Calculated properties

1. orthorhombic Ta2AsP [Pmm2], SL with (m, n) = (4, 4): PET-OMat-S (machine-learned potential) volume per atom 16.8 Å3/atom
2. hexagonal CuBaSb [P6_3/mmc]: SOGGA Hill-averaged shear modulus G_H 32.39 GPa, E_Hill 80.52 GPa, second-order elastic constant C11 108.9 GPa, second-order elastic constant C12 34.09 GPa, second-order elastic constant C13 32.21 GPa, second-order elastic constant C33 67.45 GPa
3. BSe, ultrathin sheet, 2L, θ = 180°, Se atop Se: HSE06+D3 valence band maximum below the vacuum level 6.13 eV
4. tetragonal CuRu2Hf [P4/mmm]: r2SCAN average DOS within approximately ±0.4 eV of the Fermi level 0.991 states/eV per atom
5. trigonal Ni2SrBaS6 [P-3m1], SL with (m, n) = (2, 2): PBEsol volume per atom 19.9 Å3/atom
6. Fe2Pt2NiAuCu2 [P-4m2], 2 + 2 superlattice: EAM (force field) volume per atom 12.6 Å3/atom
7. PdPtAuZn [P4/mmm], 2 + 2 superlattice: PBEsol average DOS within approximately ±0.4 eV of the Fermi level 0.643 states/eV per atom
8. tetragonal PdVTa [P4mm], SL with (m, n) = (1, 1): r2SCAN R at 589 nm 57.64 %, imaginary refractive index (589 nm) 3.572, index of refraction at 193 nm 1.289, imaginary refractive index (193 nm) 2.490